Calculated properties

According to SCAN, HgZnSSe (space group P6₃mc) has an orientationally averaged effective hole mass (harmonic average) of 0.168 m_e.
According to LDA, Ti5In (space group Cmmm) (+1.5% uniaxial strain along [010]) has a density of states within about 0.2 eV of the Fermi energy of 1.407 states/eV per atom.
According to GGA-PBEsol, Cd4Hf3SnO12 (space group P-1) (-3% uniaxial strain along [001]) has a volume of 12 A^3/atom.
At the ωB97X level, C₁₄N₂H₆SeS (space group P1) shows a calculated smallest valence-to-conduction band gap at the same k-point of 6.860 eV.
According to MACE-MPA-0 (machine-learned potential), Ti₃Ru₂Pt (space group P4/mmm) has a wavenumber of the lowest-lying optical phonon at the Brillouin zone centre (negative if imaginary) of 71.48 1/cm.
At the r²SCAN+D3(BJ) level, TaWMo₂S₈ (space group Cm) (-3.6% (100) biaxial strain) shows a length of lattice vector a of 25.31 Å, a unit-cell parameter b of 3.098 Å, a c-axis lattice parameter of 5.368 Å, a calculated density of 6.566 g cm⁻³, an average nearest-neighbor distance of 2.389 Å and a minimum first-shell distance around Ta of 2.409 Å.
According to r²SCAN+D3(BJ)-ATM, AgSbS₁₆F₆ (space group C2/c) (at a pressure of 2 GPa) has an orientationally averaged effective hole mass (harmonic average) of 2.259 m_e.
According to GGA-PBEsol, Sb₂InSn (space group Cmmm) has a calculated density of 7.117 g cm⁻³, an average nearest-neighbor distance of 3.015 Å, a length of lattice vector a of 6.030 Å, a unit-cell parameter b of 6.095 Å, a c-axis lattice parameter of 6.058 Å and a mean distance d_avg of the 11 nearest atoms from the Sb site of 3.597 Å.
At the HLE16 level, BN (space group P-6m2) (+1% uniaxial strain along [1-100]) (remark: doubtful) shows an electron effective mass m* of 1.43 m_e.
At the HSE level, Ir₃Fe₃Cu₂ (space group Cmmm) (-2.4% (001) biaxial strain) (remark: doubtful) shows a volume of 13 A^3/atom.
According to GGA-PBEsol, Ca₃Ag₃As₂Sb (space group P6̄2m) has a calculated band gap E_g of 0.0 eV.
According to CHGNet 0.3.0 (machine-learned potential), CrReO6 (space group P4/mmm) has a wavenumber of the lowest-lying optical phonon at the Brillouin zone centre (negative if imaginary) of -380.0 1/cm.
At the GGA-PBEsol level, LiAgCrO₄ (space group I4̄) shows a Voigt–Reuss–Hill shear modulus of 11.74 GPa, an E_Hill of 32.40 GPa, an elastic constant C11 of 55.55 GPa, an elastic constant C12 of 31.83 GPa and an elastic constant C13 of 43.09 GPa.
According to GGA-PBEsol, C₄Si (space group R3m) has a volume of 8 A^3/atom.
At the DSH level, C₆H₁₁F₆N₂P (space group P2₁/c) (at a pressure of 2 GPa) shows a calculated band gap E_g of 8.3 eV.
At the BLYP level, MoPt₄Ni₃ (space group I4/mmm) shows a calculated band gap E_g of 0.0 eV.